the reaction SiHCl3* → SiHCl2* + Cl* on Si-terminated CoSi2(111) precovered with 3.4 acac per nm², 1.49 nm² cell, acac: acetylacetonate by r²SCAN+rVV10//rev-vdW-DF2 (remark: the same calculation in rev-vdW-DF2 missed its lab check on clean surfaces' barriers; the layer has a lower arrangement that the search missed; the barrier may be too high, as the path starts above the reactants' lowest state; counts from the reactant's rearranged layer; the top may be too high, as its layer is in a higher form than the reactant's; the barrier may be too low, as DFT didn't follow the whole path) -> ETS − E(gas-phase reactant) 1.83 eV
Cu(hfac)(cod)* → Cu(cyclo[CCH2CH2CHCHCH2CH2CH])(hfac)* + H* step on the aluminum-terminated θ-CuAl2(001) surface precovered with 1.6 CH3CH(CH2)CH3 per nm², 1.83 nm² cell, cod: 1,5-cyclooctadiene, hfac: hexafluoroacetylacetonate by optB88-vdW//rev-vdW-DF2 (remark: the same calculation in rev-vdW-DF2 missed its lab check on clean surfaces' barriers; the layer has a lower arrangement that the search missed; the barrier may be too high, as the path starts above the reactants' lowest state; the barrier may be too low, as DFT didn't follow the whole path) -> ETS − E(gas-phase reactant) -2.82 eV
I loss from adsorbed AlI3 to give AlI2* and I* on the Al/Ni termination of NiAl(110) after preadsorption of 8.5 CO/nm², periodic surface cell of 0.94 square nanometres by rev-vdW-DF2 (remark: this method missed its lab check on clean surfaces' barriers; any barrier to entering the layer is left out) -> ETS − E(gas-phase reactant) 0.15 eV
hydrogen loss from adsorbed HCOOH (HCOOH* → HCOO* + H*) on the Rh(111) slab carrying 1.9 preadsorbed C5H4Me groups per nm², periodic surface cell of 1.57 square nanometres by rev-vdW-DF2 (remark: this method missed its lab check on clean surfaces' barriers; any barrier to entering the layer is left out) -> ETS − E(gas-phase reactant) -0.45 eV
the reaction SiH3Cl* → SiH3* + Cl* on Si-terminated TaSi2(10-12) precovered with 7.9 Br per nm², 1.53 nm² cell by optB88-vdW//rev-vdW-DF2 (remark: the same calculation in rev-vdW-DF2 missed its lab check on clean surfaces' barriers; the layer has a lower arrangement that the search missed; the surface itself rearranges; the layer rearranges into a higher form than its reference, and a lower one may exist; may include a further rebuilding of the surface) -> ETS − E(gas-phase reactant) 1.76 eV
MoO2Cl2* dissociation to MoO2Cl* + Cl* on O/Mo(110) with 10.7 O atoms/nm², periodic surface cell of 1.12 square nanometres by optB88-vdW//rev-vdW-DF2 (remark: the same calculation in rev-vdW-DF2 missed its lab check on clean surfaces' barriers; the layer has a lower arrangement that the search missed; the saddle has no imaginary mode on a rigid slab; the layer rearranges into a higher form than its reference, and a lower one may exist; DFT didn't follow the whole path) -> ETS − E(gas-phase reactant) -2.58 eV, coverage-induced shift of the transition-state energy from its clean-surface value, both relative to the gas phase 1.90 eV
reaction Ru(cymene)(tmm)* → Ru(cyclo[C(CH(CH3)2)CHCHC(CH2)CHCH])(tmm)* + H* on Ru(0001) precovered with 7.5 CO per nm², 1.59 nm² cell, cymene: p-cymene, tmm: trimethylenemethane by optB88-vdW//rev-vdW-DF2 (remark: the same calculation in rev-vdW-DF2 missed its lab check on clean surfaces' barriers; any barrier to entering the layer is left out) -> ETS − E(gas-phase reactant) -1.02 eV
the reaction Ir(EtCp)(chd)* → Ir(chd)* + (EtCp)* on Ir(111) precovered with 5.6 CO per nm², 1.61 nm² cell, chd: 1,3-cyclohexadiene by r²SCAN+rVV10//rev-vdW-DF2 (remark: the same calculation in rev-vdW-DF2 missed its lab check on clean surfaces' barriers; any barrier to entering the layer is left out; DFT didn't follow the whole path; the saddle is mainly another motion than the bond's breaking) -> ETS − E(gas-phase reactant) -1.22 eV
reaction Co(acac)3* → Co(CH3C(O)CHC(CH2)O)(acac)2* + H* on Co/Si-terminated CoSi(100) precovered with 10.2 H per nm², 1.56 nm² cell, acac: acetylacetonate by RPBE//rev-vdW-DF2 -> ETS − E(gas-phase reactant) 3.88 eV
the reaction Mo((CH3)3CN)2(N(CH3)2)2* → Mo((CH3)3CN)2(N(CH3)2)* + N(CH3)2* on Si-terminated tetragonal MoSi2(112) precovered with 4.8 CH3 per nm², 1.65 nm² cell by RPBE//rev-vdW-DF2 (remark: the surface itself rearranges; the layer rearranges into a higher form than its reference, and a lower one may exist) -> ETS − E(gas-phase reactant) 5.61 eV
the reaction SiH3N(CH3)2* → N(CH3)2* + SiH3* on Si-terminated MnP-type RhSi(011) (axes b < a < c) precovered with 10.1 F per nm², 1.58 nm² cell by rev-vdW-DF2 (remark: this method missed its lab check on clean surfaces' barriers; the layer has a lower arrangement that the search missed; the barrier may be far too high, as the path may not begin at the reactant's lowest pose; the surface itself rearranges; counts from the reactant's rearranged layer; the top may be too high, as its layer is in a higher form than the reactant's; may include a further rebuilding of the surface; any barrier to entering the layer is left out; only an estimate, as no saddle converged; further bonds break past the saddle) -> ETS − E(gas-phase reactant) -0.65 eV
Si3H8* dissociation to SiH3SiH2SiH2* and H* on N(CH3)2-precovered (3.7 nm⁻²), Si-terminated C54-TiSi2(111), periodic surface cell of 1.36 square nanometres by optB88-vdW//rev-vdW-DF2 (remark: the same calculation in rev-vdW-DF2 missed its lab check on clean surfaces' barriers; the surface itself rearranges; the layer rearranges into a higher form than its reference, and a lower one may exist; any barrier to entering the layer is left out) -> ETS − E(gas-phase reactant) 0.58 eV